1. Mg4Te3Se in P-4m2, temperature: 300, mass of: Mg, mass: 65.4: Boltzmann equation in r2SCAN+rVV10, with Mg's mass set to 65.4 average lattice thermal conductivity at 300 K (BTE, r2SCAN) with the atomic mass of one element changed 8.21 W/(m K), phonon thermal conductivity κ<sub>ph</sub> in the highest-κ direction at 300 K, from the Boltzmann equation with r2SCAN and a modified mass for one element 8.70 W/(m K), lattice thermal conductivity along the least conductive direction at 300 K (BTE, r2SCAN, one element's atomic mass modified) 7.24 W/(m K), lattice thermal conductivity anisotropy κ<sub>max</sub>/κ<sub>min</sub> at 300 K with one element's mass changed (BTE, r2SCAN) 1.20, direction-averaged κ<sub>L</sub> at 300 K without isotope scattering (r2SCAN phonon BTE, modified atomic mass for one element) 8.49 W/(m K), average frequency-normalised phonon broadening at 300 K from Boltzmann transport in r2SCAN with a modified mass for one element 1.07 %
2. HgSnAs<sub>2</sub> in I-42d, no. 122, temperature: 300, mass of: Hg, mass: 112.4: Boltzmann equation in r2SCAN+rVV10, with Hg's mass set to 112.4 (remark: without scattering by electrons) average lattice thermal conductivity at 300 K (BTE, r2SCAN) with the atomic mass of one element changed 1.55 W/(m K), phonon thermal conductivity κ<sub>ph</sub> in the highest-κ direction at 300 K, from the Boltzmann equation with r2SCAN and a modified mass for one element 1.57 W/(m K), lattice thermal conductivity along the least conductive direction at 300 K (BTE, r2SCAN, one element's atomic mass modified) 1.49 W/(m K), lattice thermal conductivity anisotropy κ<sub>max</sub>/κ<sub>min</sub> at 300 K with one element's mass changed (BTE, r2SCAN) 1.05, direction-averaged κ<sub>L</sub> at 300 K without isotope scattering (r2SCAN phonon BTE, modified atomic mass for one element) 1.55 W/(m K), κ<sub>L</sub> along a at 300 K (BTE, r2SCAN, one element's mass modified) 1.57 W/(m K)
3. ZnAlSbTe in R3m, temperature: 300, mass of: Al, mass: 68.0: Boltzmann equation in r2SCAN, with Al's mass set to 68 average lattice thermal conductivity at 300 K (BTE, r2SCAN) with the atomic mass of one element changed 15.07 W/(m K), phonon thermal conductivity κ<sub>ph</sub> in the highest-κ direction at 300 K, from the Boltzmann equation with r2SCAN and a modified mass for one element 15.10 W/(m K), lattice thermal conductivity along the least conductive direction at 300 K (BTE, r2SCAN, one element's atomic mass modified) 15.06 W/(m K), lattice thermal conductivity anisotropy κ<sub>max</sub>/κ<sub>min</sub> at 300 K with one element's mass changed (BTE, r2SCAN) 1.00, direction-averaged κ<sub>L</sub> at 300 K without isotope scattering (r2SCAN phonon BTE, modified atomic mass for one element) 15.51 W/(m K), average frequency-normalised phonon broadening at 300 K from Boltzmann transport in r2SCAN with a modified mass for one element 0.69 %
4. Cd3Ti2O7 in Cmc21, temperature: 300, mass of: Cd, mass: 40.0: Boltzmann equation in r2SCAN, with Cd's mass set to 40 average lattice thermal conductivity at 300 K (BTE, r2SCAN) with the atomic mass of one element changed 3.07 W/(m K), phonon thermal conductivity κ<sub>ph</sub> in the highest-κ direction at 300 K, from the Boltzmann equation with r2SCAN and a modified mass for one element 3.20 W/(m K), lattice thermal conductivity along the least conductive direction at 300 K (BTE, r2SCAN, one element's atomic mass modified) 2.94 W/(m K), lattice thermal conductivity anisotropy κ<sub>max</sub>/κ<sub>min</sub> at 300 K with one element's mass changed (BTE, r2SCAN) 1.09, direction-averaged κ<sub>L</sub> at 300 K without isotope scattering (r2SCAN phonon BTE, modified atomic mass for one element) 3.08 W/(m K), average frequency-normalised phonon broadening at 300 K from Boltzmann transport in r2SCAN with a modified mass for one element 4.22 %